Al8 Mg1 Pd6 (R$\bar{3}$) was studied in r2SCAN, where its theoretical band gap equals 0.00 eV.